Simulation summary

r2SCAN meta-GGA gives Si2Sb2Te3Se3 [P1] (remark: doubtful: it includes the strain energy of another functional's geometry) an enthalpy of mixing ΔH_mix from the R-3 end members SiSbTe3 and SiSbSe3 of 4.188 meV/atom. optB86b-vdW gives Si2Sb2TeSe5 [P1] an enthalpy of mixing ΔH_mix from the R-3 end members SiSbTe3 and SiSbSe3 of 3.300 meV/atom.